DFT results

Al4NPAs2 (I-42m, tetragonal) was studied in WC (remark: doubtful: it includes the strain energy of another functional's geometry), where its ΔE_f equals -0.6 eV per atom.

Ca2PtAs2 (C2/m, monoclinic) was studied in DFT (PBEsol), where its ΔE_f equals -1.0 eV per atom.

Within rVV10, TiSnPt2Se8 (Cm) is found to have a ΔE_f of -0.5 eV per atom.

Within optB88-vdW, CuAl2Ru2 (P4/m, tetragonal) (remark: doubtful: it includes the strain energy of another functional's geometry) is found to have a ΔE_f of -0.4 eV per atom.

Within r2SCAN+rVV10, SrMgSn (Pnma, orthorhombic) (remark: doubtful: it includes the strain energy of another functional's geometry) is found to have a ΔE_f of -0.7 eV per atom.

HgZnSn2Sb4 (Ama2) was studied in MACE-MPA-0 (machine-learned potential), where its ΔE_f equals 0.0 eV per atom.

SrHN (Cmcm) was studied in r2SCAN meta-GGA, where its ΔE_f equals -0.8 eV per atom.

Within DFT-LDA, Sn3Bi6SbAs2 (C2/m, monoclinic) (remark: doubtful: it includes the strain energy of another functional's geometry) is found to have a ΔE_f of 0.1 eV per atom.

In3PSb2 (P-3m1, trigonal) was studied in PET-MAD-S 1.6 (machine-learned potential), where its ΔE_f equals 0.0 eV per atom.

Within rMS-RPBEl, SnGeSi5C3 (Cm, monoclinic) (remark: doubtful: it includes the strain energy of another functional's geometry) is found to have a ΔE_f of 0.3 eV per atom.

TaMoAs4 (P2/m, monoclinic) was studied in HSE06 hybrid DFT, where its ΔE_f equals -0.5 eV per atom.

Within DFT-LDA, Nb2WGe2 (P4/mbm, tetragonal) is found to have a ΔE_f of -0.3 eV per atom.

Within SevenNet-l3i5 (machine-learned potential), Zr2Ge (P-62m) is found to have a ΔE_f of -0.7 eV per atom.

Measurements on NiSi (Pnma) find a formation enthalpy of -20.6 kcal/mol (298 K). Within PET-OMat-S (machine-learned potential), NiSi (P4/mmm, tetragonal) is found to have a ΔE_f of -0.3 eV per atom.

Within r2SCAN meta-GGA, CoSbTe (P21/c, monoclinic) is found to have a ΔE_f of -0.2 eV per atom.

Pt6Al5In3Si (R3, rhombohedral) was studied in MS-B86bl, where its ΔE_f equals -0.8 eV per atom.

Ca3Mg2AgTl6Al3 (F222, orthorhombic) was studied in SevenNet-l3i5 (machine-learned potential) (remark: doubtful: it relaxed to a cell whose proportions differ from the given one's by over 8%), where its ΔE_f equals -0.1 eV per atom.

InGeTe (R-3m, rhombohedral) was studied in rVV10, where its ΔE_f equals -0.2 eV per atom.

Ru5Ni3 (P3m1, trigonal) was studied in SevenNet-l3i5 (machine-learned potential), where its ΔE_f equals 0.1 eV per atom.

La4SeS3O4 (Cm, monoclinic) was studied in r2SCAN meta-GGA (remark: doubtful: it includes the strain energy of another functional's geometry), where its ΔE_f equals -2.9 eV per atom.

Within TM, an ultrathin sheet of MoReS4 (Pc, monoclinic) (1 monolayer) (remark: doubtful: it includes the strain energy of another functional's geometry) is found to have a ΔE_f of -0.6 eV per atom.

In3Ga3P2As4 (Pm, monoclinic) was studied in r2SCAN+D4, where its ΔE_f equals -0.4 eV per atom.

Within r2SCAN+D3(BJ), AtBr2Cl (Cmc21) (remark: doubtful: it relaxed to a cell whose proportions differ from the given one's by over 8%) is found to have a ΔE_f of -0.5 eV per atom.

RuNbO4 (I41md, tetragonal) was studied in r2SCAN meta-GGA, where its ΔE_f equals -2.1 eV per atom.

Nb4Ni3Pt (Fmm2, orthorhombic) was studied in PET-OMat-S (machine-learned potential), where its ΔE_f equals -0.2 eV per atom.

Cd2Zn3S4Se (Imm2, orthorhombic) was studied in r2SCAN+SOC (remark: doubtful: it includes the strain energy of another functional's geometry), where its ΔE_f equals -0.9 eV per atom.

La4AgZn2Al (R-3m, rhombohedral) was studied in PET-MAD-S 1.6 (machine-learned potential), where its ΔE_f equals -0.3 eV per atom.

Fe6SiGe2 (P-62m, hexagonal) was studied in r2SCAN meta-GGA, where its ΔE_f equals -0.1 eV per atom.

Within DFT-LDA, Cu4Ag4Al (Cm, monoclinic) (remark: doubtful: it includes the strain energy of another functional's geometry) is found to have a ΔE_f of 0.0 eV per atom.

Within SevenNet-l3i5 (machine-learned potential), BaAlP2O8 (P-3m1, trigonal) is found to have a ΔE_f of -2.5 eV per atom.

Within r2SCAN meta-GGA, RhAsS (P213, cubic) is found to have a ΔE_f of -0.8 eV per atom.

Within PBEsol+D3, Bi3Sb5O4S8 (Imm2, orthorhombic) (remark: doubtful: it includes the strain energy of another functional's geometry) is found to have a ΔE_f of -0.7 eV per atom.